| compound | theory | result |
|---|---|---|
| P_Se + V_Se (same atomic plane) in a free-standing 2H-WSe₂ ML | rev-vdW-DF2 | stable charge state at midgap Fermi level -1 e |
| P substituting for S beside an empty S site in the other S sublayer of an unsupported 2H-WS₂ monolayer | dielectric-dependent range-separated hybrid r2SCAN | stable charge state at midgap Fermi level -1 e; stable charge state, max. 1 e; stable charge state, min. -1 e |
| single Mo-for-S substitution in a freestanding 2H-MoS₂ monolayer strained in plane to ε_xx = ε_yy = −2% | DFT-HSE06 | stable charge state at midgap Fermi level 0.00 e; stable charge state, max. 1 e; stable charge state, min. -1 e |
| Sn adatom on a freestanding h-BN monolayer | rev-vdW-DF2 | stable charge state at midgap Fermi level 0.00 e |